DFT results

With vdW-DF-C09, we obtain for AgInSe2(11-20) surface (R3m) (8.6 Å film) a calculated lowest direct bandgap of 0.730 eV. As measured, bulk AgInSe2 (I-42d) has a band gap of 1.18 eV. With v2-sregTM, we obtain for ZrGa2Al (I-4m2) a D(E) averaged from about 0.4 eV below to about 0.4 eV above EF of 0.305 states/eV per atom. Calculations on a sheet of Ge18S18AsSe17 with DFT-r2SCAN (remark: doubtful) yield a work function Φ of 3.93 eV. With DFT-r2SCAN, we obtain for a Cu atom occupying a Ru lattice site (CuRu) in TiTa3RuCo7 (R3m) (1 in 4) (remark: doubtful) a total spin magnetic moment of the cell of 41.01 Bohr magnetons.